Simulation summary

According to r2SCAN+U+rVV10 and HSE06, F$_8$Ge$_2$W [#2] has a frequency of the most intense IR-active phonon of 458 cm-1, an integrated molar absorption coefficient of the strongest IR band of 807 km/mol, a total IR intensity of 3902 km/mol and a frequency of the highest polar LO mode of 644 cm-1.

At the PBEsol+U level, BaCu$_2$O$_3$ [#65] shows a frequency of the most intense IR-active phonon of 451 cm-1, an integrated molar absorption coefficient of the strongest IR band of 1241 km/mol, a total IR intensity of 3339 km/mol and a frequency of the highest polar LO mode of 647 cm-1.

According to r2SCAN, Li14P2O3N6 [P-3] has a frequency of the most intense IR-active phonon of 965 cm-1, an integrated molar absorption coefficient of the strongest IR band of 4663 km/mol, a total IR intensity of 16162 km/mol and a frequency of the highest polar LO mode of 1063 cm-1.

At the r2SCAN+U and HSE06 level, ScCr(BO3)2 [R-3] shows a frequency of the most intense IR-active phonon of 1218 cm-1, an integrated molar absorption coefficient of the strongest IR band of 5775 km/mol, a total IR intensity of 10393 km/mol and a frequency of the highest polar LO mode of 1394 cm-1.

At the r2SCAN level, CaPdPt2O6 [Cmmm] shows a frequency of the most intense IR-active phonon of 573 cm-1, an integrated molar absorption coefficient of the strongest IR band of 1479 km/mol, a total IR intensity of 4465 km/mol and a frequency of the highest polar LO mode of 684 cm-1.

According to r2SCAN+rVV10 and r2SCAN, silver gallium diselenide (AgGaSe$_2$) [#115] has a frequency of the most intense IR-active phonon of 223 cm-1, an integrated molar absorption coefficient of the strongest IR band of 426 km/mol, a total IR intensity of 652 km/mol and a frequency of the highest polar LO mode of 285 cm-1.

According to r2SCAN, O$_6$SrTeTi [#149] has a frequency of the most intense IR-active phonon of 433 cm-1, an integrated molar absorption coefficient of the strongest IR band of 2140 km/mol, a total IR intensity of 7796 km/mol and a frequency of the highest polar LO mode of 736 cm-1.

At the r2SCAN+U and HSE06 level, ferric titanate (Fe$_2$TiO$_5$) [#15] shows a frequency of the most intense IR-active phonon of 413 cm-1, an integrated molar absorption coefficient of the strongest IR band of 1426 km/mol, a total IR intensity of 11964 km/mol and a frequency of the highest polar LO mode of 793 cm-1.

At the r2SCAN level, SnGeO4 [Cmmm] shows a frequency of the most intense IR-active phonon of 418 cm-1, an integrated molar absorption coefficient of the strongest IR band of 1506 km/mol, a total IR intensity of 4809 km/mol and a frequency of the highest polar LO mode of 821 cm-1.

According to r2SCAN, MgS$_4$Zn$_3$ [#121] has a frequency of the most intense IR-active phonon of 276 cm-1, an integrated molar absorption coefficient of the strongest IR band of 1076 km/mol, a total IR intensity of 2405 km/mol and a frequency of the highest polar LO mode of 395 cm-1.

At the PBEsol+U level, Ag$_3$O$_7$P$_2$ [#74] shows a frequency of the most intense IR-active phonon of 977 cm-1, an integrated molar absorption coefficient of the strongest IR band of 3023 km/mol, a total IR intensity of 7597 km/mol and a frequency of the highest polar LO mode of 1128 cm-1.

According to r2SCAN, pavonite (AgBi$_3$S$_5$) has a frequency of the most intense IR-active phonon of 68 cm-1, an integrated molar absorption coefficient of the strongest IR band of 1772 km/mol, a total IR intensity of 7889 km/mol and a frequency of the highest polar LO mode of 309 cm-1.

At the r2SCAN level, Ag$_6$F$_8$Mg [#148] shows a frequency of the most intense IR-active phonon of 435 cm-1, an integrated molar absorption coefficient of the strongest IR band of 671 km/mol, a total IR intensity of 2978 km/mol and a frequency of the highest polar LO mode of 472 cm-1.

According to r2SCAN, BiCu$_2$LaO$_2$S$_2$ [#99] has a frequency of the most intense IR-active phonon of 287 cm-1, an integrated molar absorption coefficient of the strongest IR band of 2434 km/mol, a total IR intensity of 6386 km/mol and a frequency of the highest polar LO mode of 532 cm-1.

At the r2SCAN+U and HSE06 level, BaF$_5$Ni [#19] shows a frequency of the most intense IR-active phonon of 592 cm-1, an integrated molar absorption coefficient of the strongest IR band of 173 km/mol, a total IR intensity of 1402 km/mol and a frequency of the highest polar LO mode of 656 cm-1.

At the r2SCAN level, cubic BZO shows a frequency of the most intense IR-active phonon of 198 cm-1, an integrated molar absorption coefficient of the strongest IR band of 3336 km/mol, a total IR intensity of 6864 km/mol and a frequency of the highest polar LO mode of 691 cm-1.

At the r2SCAN level, Ba$_2$F$_6$Zn [#64] shows a frequency of the most intense IR-active phonon of 158 cm-1, an integrated molar absorption coefficient of the strongest IR band of 330 km/mol, a total IR intensity of 2040 km/mol and a frequency of the highest polar LO mode of 506 cm-1.

At the r2SCAN level, AgF$_3$Mg [#62] shows a frequency of the most intense IR-active phonon of 286 cm-1, an integrated molar absorption coefficient of the strongest IR band of 203 km/mol, a total IR intensity of 1198 km/mol and a frequency of the highest polar LO mode of 565 cm-1.

According to r2SCAN and HSE06, Cu2F5 [C2/c] has a frequency of the most intense IR-active phonon of 511 cm-1, an integrated molar absorption coefficient of the strongest IR band of 643 km/mol, a total IR intensity of 2709 km/mol and a frequency of the highest polar LO mode of 633 cm-1.

According to r2SCAN, As$_4$CdSi$_2$Zn [#82] has a frequency of the most intense IR-active phonon of 389 cm-1, an integrated molar absorption coefficient of the strongest IR band of 796 km/mol, a total IR intensity of 1707 km/mol and a frequency of the highest polar LO mode of 402 cm-1.

According to r2SCAN, CuO$_3$Ta [#12] has a frequency of the most intense IR-active phonon of 796 cm-1, an integrated molar absorption coefficient of the strongest IR band of 1073 km/mol, a total IR intensity of 5637 km/mol and a frequency of the highest polar LO mode of 955 cm-1.

According to r2SCAN+U and HSE06, nickel tantalate (NiTa$_2$O$_6$) [#150] has a frequency of the most intense IR-active phonon of 298 cm-1, an integrated molar absorption coefficient of the strongest IR band of 1594 km/mol, a total IR intensity of 13253 km/mol and a frequency of the highest polar LO mode of 847 cm-1.

At the r2SCAN+U and HSE06 level, Rb$_2$Co(H$_2$P$_2$O$_7$)$_2$·2H$_2$O [#2] shows a frequency of the most intense IR-active phonon of 2620 cm-1, an integrated molar absorption coefficient of the strongest IR band of 8021 km/mol, a total IR intensity of 35260 km/mol and a frequency of the highest polar LO mode of 3480 cm-1.

According to r2SCAN+rVV10 and r2SCAN, MgZnSe2 [Pmn21] has a frequency of the most intense IR-active phonon of 279 cm-1, an integrated molar absorption coefficient of the strongest IR band of 191 km/mol, a total IR intensity of 915 km/mol and a frequency of the highest polar LO mode of 338 cm-1.

At the r2SCAN+U level, Ni$_3$O$_7$Zn [#148] shows a frequency of the most intense IR-active phonon of 599 cm-1, an integrated molar absorption coefficient of the strongest IR band of 2865 km/mol, a total IR intensity of 5489 km/mol and a frequency of the highest polar LO mode of 725 cm-1.

At the r2SCAN+rVV10 and r2SCAN level, Ba$_6$S$_5$Te [#12] shows a frequency of the most intense IR-active phonon of 142 cm-1, an integrated molar absorption coefficient of the strongest IR band of 988 km/mol, a total IR intensity of 4074 km/mol and a frequency of the highest polar LO mode of 251 cm-1.

At the r2SCAN level, lanthanum dioxymonocyanamide (La$_2$O$_2$(CN$_2$)) [#164] shows a frequency of the most intense IR-active phonon of 2095 cm-1, an integrated molar absorption coefficient of the strongest IR band of 4316 km/mol, a total IR intensity of 8687 km/mol and a frequency of the highest polar LO mode of 2190 cm-1.

At the r2SCAN level, Cu2ScInO4 [P-3m1] shows a frequency of the most intense IR-active phonon of 378 cm-1, an integrated molar absorption coefficient of the strongest IR band of 1780 km/mol, a total IR intensity of 4734 km/mol and a frequency of the highest polar LO mode of 734 cm-1.

At the r2SCAN+rVV10 and r2SCAN level, SeTeZn$_2$ [#160] shows a frequency of the most intense IR-active phonon of 184 cm-1, an integrated molar absorption coefficient of the strongest IR band of 268 km/mol, a total IR intensity of 631 km/mol and a frequency of the highest polar LO mode of 238 cm-1.

At the r2SCAN level, AlAs$_2$O$_7$Rb [#2] shows a frequency of the most intense IR-active phonon of 911 cm-1, an integrated molar absorption coefficient of the strongest IR band of 951 km/mol, a total IR intensity of 6419 km/mol and a frequency of the highest polar LO mode of 998 cm-1.

At the r2SCAN level, β-magnesium molybdate shows a frequency of the most intense IR-active phonon of 729 cm-1, an integrated molar absorption coefficient of the strongest IR band of 670 km/mol, a total IR intensity of 3964 km/mol and a frequency of the highest polar LO mode of 1025 cm-1.

At the r2SCAN+rVV10 and r2SCAN level, C2H9N4NaO3S [P-1] shows a frequency of the most intense IR-active phonon of 3532 cm-1, an integrated molar absorption coefficient of the strongest IR band of 1700 km/mol, a total IR intensity of 9268 km/mol and a frequency of the highest polar LO mode of 3640 cm-1.